Computed values

BaGaB4O8(OH)·H2O [#15] by r²SCAN shifted to the HSE06 gap -> refractive index along the c axis at 589 nm 1.58, real part of the refractive index for E ∥ b at 589 nm 1.60, index of refraction for 589 nm light polarized perpendicular to the bc-plane 1.64
SrPb3S4 [Cmmm] by r²SCAN shifted to the HSE06 gap+SOC -> refractive index n along [100] at λ = 589 nm 3.78, real part of the refractive index for E ∥ b at 589 nm 3.90, refractive index along the c axis at 589 nm 3.80
marcasite lithium superoxide by r²SCAN shifted to the HSE06 gap -> refractive index n along [100] at λ = 589 nm 1.98, real part of the refractive index for E ∥ b at 589 nm 1.83, refractive index along the c axis at 589 nm 2.19
RbMgAsO4·6H2O [#31] by r²SCAN+rVV10 shifted to the HSE06 gap -> refractive index n along [100] at λ = 589 nm 1.53, real part of the refractive index for E ∥ b at 589 nm 1.53, refractive index along the c axis at 589 nm 1.54